compound	symmetry	system	functional	remark	result	lab value
Cu	Fm3̄m	(001)-oriented surface, film 7.1 angstroms in thickness	LDA	-	surface energy σ 1.98 J/m^2	Cu (Fm-3m): mean surface energy = 1.65 J/m²
Cu3Sn	P63/mmc	(0001) surface, 6.4 Å film	r2SCAN	-	near-Fermi-level density of states (DOS, window half-width ≈ 0.2 eV) 0.385 states/eV per atom	-
Ti2VN3	I4/mmm	(001) surface, 12.5 Å film	PBEsol	-	surface energy σ 1.19 J/m^2	-
ordered Ba₀.₅Sr₀.₅ZrO₃	Cmcm	-	rSCAN	doubtful	harmonic average of the effective mass of holes over crystal directions 2.088 m_e	-
tin silicide SnSi₅	Imm2	(010)-oriented surface, film thickness: 17.8 Å, termination: H	HSE06@PBE	-	ionization energy 4.54 eV	-
CoNiCuPd	Pmm2	-	EAM (force field)	-	volume 12.4 Å3/atom	-
cobalt palladium nickel germanide Co₂PdNiGe₄	Pm	copper at the cobalt position (Cu_Co) (6-fold site), with 12.5% copper	PBEsol	-	near-Fermi-level density of states (DOS, window half-width ≈ 0.4 eV) 0.361 states/eV per atom	-
ordered Sn₀.₅Ge₁.₅SiN₄	Pm	neutral tin antisite on the germanium site (Sn_Ge) (site 3 of 3), 28-atom simulation cell	PBEsol	-	avg. 1NN radial relaxation around the defect (+ outward, − inward) 0.146 Å; maximum host-atom displacement 0.211 Å	-
ordered Ge₀.₇₅Si₀.₂₅	P6̄m2	neutral silicon vacancy (V_Si), 32-atom cell, Ge-rich growth conditions	PBEsol	-	formation enthalpy 2.41 eV	-
ordered Si₀.₅Ge₀.₅PBr	C2	-	r2SCAN+rVV10	doubtful: it includes the strain energy of another functional's geometry	formation energy referenced to the Ima2 phases of SiPBr and GePBr -33.63 meV/atom	-
testibiopalladite (PdSbTe)	-	-	r2SCAN	-	near-Fermi-level density of states (DOS, window half-width ≈ 0.4 eV) 0.430 states/eV per atom	-
β-NiGa	-	-	BLYP	-	near-Fermi-level density of states (DOS, window half-width ≈ 0.4 eV) 0.477 states/eV per atom	-